First-principles data

the aqueous cleavage of the Si-C bond of SiF3-CH3 (a cluster model of a low-k organosilicate) by HF, no further explicit waters, etchant at 1 mol/L, direct path with no adduct by ωB97M-V/SMD//B3LYP-D4 (remark: this method missed its lab check) => in vacuo electronic energy contribution to the free energy of activation at 25 °C 164.8 kJ mol⁻¹, continuum solvation term of the activation Gibbs energy ΔG‡ at 25 °C -25.3 kJ mol⁻¹, contribution of the zero-point energy change to the free energy of activation at 25 °C -3.3 kJ mol⁻¹, thermal enthalpy component of the free energy barrier at 25 °C -3.7 kJ mol⁻¹, entropy correction (-TΔS) to the Gibbs activation energy at 25 °C 35.9 kJ mol⁻¹
H3PO4-assisted hydrolysis of the Si–O bond in the SiO2 cluster model SiF3-OSi(OH)2F in aqueous solution, 3 additional explicit H₂O, etchant at 1 mol L⁻¹, associative reaction path by ωB97M-V/SMD//B3LYP-D4 (remark: this method missed its lab check; rough, as its top isn't a saddle) => in vacuo electronic energy contribution to the free energy of activation at 25 °C -40.4 kJ mol⁻¹, continuum solvation term of the activation Gibbs energy ΔG‡ at 25 °C 10.2 kJ mol⁻¹, contribution of the zero-point energy change to the free energy of activation at 25 °C 7.8 kJ mol⁻¹, thermal enthalpy component of the free energy barrier at 25 °C -2.0 kJ mol⁻¹, entropy correction (-TΔS) to the Gibbs activation energy at 25 °C 62.9 kJ mol⁻¹
HCl-mediated splitting of the Ga–O bond in the Ga(OH)2(H2O)-OSi(OH)3 cluster model of gallium silicate in aqueous media, 1 M pre-complexed etchant, +3 explicit H2O, new metal-ligand bond forms first by ωB97M-V/SMD//B3LYP-D4 (remark: this method missed its lab check; the metal has fewer neighbors than in many solids, so may react far more easily than its film; the metal may hold too few waters; ωB97M-V's barriers on metals are below measured ones; forms with a further bridge, which can be much lower, were left out) => in vacuo electronic energy contribution to the free energy of activation at 25 °C 56.6 kJ mol⁻¹, continuum solvation term of the activation Gibbs energy ΔG‡ at 25 °C -16.1 kJ mol⁻¹, contribution of the zero-point energy change to the free energy of activation at 25 °C -8.1 kJ mol⁻¹, thermal enthalpy component of the free energy barrier at 25 °C 0.5 kJ mol⁻¹, entropy correction (-TΔS) to the Gibbs activation energy at 25 °C -2.7 kJ mol⁻¹
the aqueous cleavage of the Si-Si bond of SiH2(SiH3)-SiH3 (a cluster model of silicon) by F⁻, 1 further explicit water, etchant at 1 mol/L, associative path by ωB97M-V/SMD//B3LYP-D4 (remark: this method missed its lab check; rough, as its top isn't a saddle; with so few waters the separated reactants lie too high, so the etchant seems too reactive) => in vacuo electronic energy contribution to the free energy of activation at 25 °C -90.6 kJ mol⁻¹, continuum solvation term of the activation Gibbs energy ΔG‡ at 25 °C 111.9 kJ mol⁻¹, contribution of the zero-point energy change to the free energy of activation at 25 °C -0.3 kJ mol⁻¹, thermal enthalpy component of the free energy barrier at 25 °C 3.2 kJ mol⁻¹, entropy correction (-TΔS) to the Gibbs activation energy at 25 °C 32.8 kJ mol⁻¹
aqueous cleavage of the Si-O bond of Si(OH)2-O in the ring Si(OH)2O(SiH2O)4 (a cluster model of SiO2) by HF, 3 additional explicit H₂O, etchant at 1 mol L⁻¹, associative reaction path by ωB97M-V/SMD//B3LYP-D4 (remark: this method missed its lab check) => in vacuo electronic energy contribution to the free energy of activation at 25 °C 12.5 kJ mol⁻¹, continuum solvation term of the activation Gibbs energy ΔG‡ at 25 °C -30.3 kJ mol⁻¹, contribution of the zero-point energy change to the free energy of activation at 25 °C 8.1 kJ mol⁻¹, thermal enthalpy component of the free energy barrier at 25 °C -0.8 kJ mol⁻¹, entropy correction (-TΔS) to the Gibbs activation energy at 25 °C 56.4 kJ mol⁻¹
the aqueous cleavage of the Si-O bond of SiH3-OH by HF with H3O⁺, 3 further explicit waters, etchant at 1 mol/L, its parts already together, associative path by ωB97M-V/SMD//B3LYP-D4 (remark: this method missed its lab check) => in vacuo electronic energy contribution to the free energy of activation at 25 °C -5.4 kJ mol⁻¹, continuum solvation term of the activation Gibbs energy ΔG‡ at 25 °C 0.1 kJ mol⁻¹, contribution of the zero-point energy change to the free energy of activation at 25 °C 6.0 kJ mol⁻¹, thermal enthalpy component of the free energy barrier at 25 °C 0.1 kJ mol⁻¹, entropy correction (-TΔS) to the Gibbs activation energy at 25 °C 44.7 kJ mol⁻¹
breaking of the silicon-silicon bond in Si(SiH3)(OH)F-SiH3 (a molecular model of silicon) by the HF2⁻ ion in water, 3 additional explicit H₂O, etchant at 1 mol L⁻¹, associative reaction path by ωB97M-V/SMD//B3LYP-D4 (remark: this method missed its lab check) => in vacuo electronic energy contribution to the free energy of activation at 25 °C -102.6 kJ mol⁻¹, continuum solvation term of the activation Gibbs energy ΔG‡ at 25 °C 91.8 kJ mol⁻¹, contribution of the zero-point energy change to the free energy of activation at 25 °C 7.7 kJ mol⁻¹, thermal enthalpy component of the free energy barrier at 25 °C -1.1 kJ mol⁻¹, entropy correction (-TΔS) to the Gibbs activation energy at 25 °C 55.7 kJ mol⁻¹
NH3-assisted hydrolysis of the Si–N bond in the silicon nitride cluster model Si(NH2)3-NH2 in aqueous solution, 3 additional explicit H₂O, etchant at 1 mol L⁻¹, associative reaction path by ωB97M-V/SMD//B3LYP-D4 (remark: this method missed its lab check; ωB97M-V's Si-N barriers are far below those from measured etch rates) => in vacuo electronic energy contribution to the free energy of activation at 25 °C -31.6 kJ mol⁻¹, continuum solvation term of the activation Gibbs energy ΔG‡ at 25 °C 23.0 kJ mol⁻¹, contribution of the zero-point energy change to the free energy of activation at 25 °C 19.4 kJ mol⁻¹, thermal enthalpy component of the free energy barrier at 25 °C -7.1 kJ mol⁻¹, entropy correction (-TΔS) to the Gibbs activation energy at 25 °C 67.1 kJ mol⁻¹
Ge–Ge bond cleavage in the SiGe cluster model Ge(GeH3)(SiH3)(OH)-GeH3 by HF2⁻ in aqueous solution, 1 M etchant, +3 explicit H2O, direct reaction, no adduct formed by ωB97M-V/SMD//B3LYP-D4 (remark: this method missed its lab check; ωB97M-V's barriers for Ge and SiGe are far above those from measured etch rates) => in vacuo electronic energy contribution to the free energy of activation at 25 °C 70.9 kJ mol⁻¹, continuum solvation term of the activation Gibbs energy ΔG‡ at 25 °C 15.7 kJ mol⁻¹, contribution of the zero-point energy change to the free energy of activation at 25 °C -4.1 kJ mol⁻¹, thermal enthalpy component of the free energy barrier at 25 °C 0.6 kJ mol⁻¹, entropy correction (-TΔS) to the Gibbs activation energy at 25 °C 54.1 kJ mol⁻¹
Ti-O bond breaking by aqueous HF/H3O⁺ etchant in the Ti(OH)3-OSi(OH)3 cluster model of Ti silicate, 1 M pre-complexed etchant, +3 explicit H2O, new metal-ligand bond forms first by ωB97M-V/SMD//B3LYP-D4 (remark: this method missed its lab check; the metal has fewer neighbors than in many solids, so may react far more easily than its film; the metal may hold too few waters; ωB97M-V's barriers on metals are below measured ones; forms with a further bridge, which can be much lower, were left out) => in vacuo electronic energy contribution to the free energy of activation at 25 °C -16.4 kJ mol⁻¹, continuum solvation term of the activation Gibbs energy ΔG‡ at 25 °C 51.1 kJ mol⁻¹, contribution of the zero-point energy change to the free energy of activation at 25 °C -4.0 kJ mol⁻¹, thermal enthalpy component of the free energy barrier at 25 °C -1.4 kJ mol⁻¹, entropy correction (-TΔS) to the Gibbs activation energy at 25 °C 3.2 kJ mol⁻¹
water-induced Si–Ge bond scission in aqueous SiH(OH)2-GeH3 (a molecular model of SiGe), model with 3 extra explicit waters, reacting associatively in pure water by ωB97M-V/SMD//B3LYP-D4 (remark: this method missed its lab check; a lower path may exist; ωB97M-V's barriers for Ge and SiGe are far above those from measured etch rates) => in vacuo electronic energy contribution to the free energy of activation at 25 °C 108.1 kJ mol⁻¹, continuum solvation term of the activation Gibbs energy ΔG‡ at 25 °C -63.9 kJ mol⁻¹, contribution of the zero-point energy change to the free energy of activation at 25 °C -5.1 kJ mol⁻¹, thermal enthalpy component of the free energy barrier at 25 °C 3.4 kJ mol⁻¹, entropy correction (-TΔS) to the Gibbs activation energy at 25 °C 31.9 kJ mol⁻¹
attack of water that breaks the Ge–Ge bond of the SiGe cluster model GeH(SiH3)2-GeH3 in the aqueous phase, direct pathway with no adduct intermediate, in pure water, 3 extra water molecules treated explicitly by ωB97M-V/SMD//B3LYP-D4 (remark: this method missed its lab check; ωB97M-V's barriers for Ge and SiGe are far above those from measured etch rates) => in vacuo electronic energy contribution to the free energy of activation at 25 °C 169.1 kJ mol⁻¹, continuum solvation term of the activation Gibbs energy ΔG‡ at 25 °C -25.2 kJ mol⁻¹, contribution of the zero-point energy change to the free energy of activation at 25 °C 0.4 kJ mol⁻¹, thermal enthalpy component of the free energy barrier at 25 °C 1.1 kJ mol⁻¹, entropy correction (-TΔS) to the Gibbs activation energy at 25 °C 42.1 kJ mol⁻¹